- Si(111) covered by 1 ML F (one per top Si atom), etch step (*Si)3SiF + H(g) → (*Si)2SiHF + *Si• (H• breaking the Si-Si back bond), 1.15 nm² cell: RPBE//r²SCAN+rVV10 (remark: not checked against measurements) adsorption energy before reaction (negative if bound) 0.03 eV